Computed values

r²SCAN predicts that Al₄NP₃ (space group Amm2) (at 4 GPa) has a lowest optical phonon at the zone centre (negative if imaginary) of 102.6 cm⁻¹.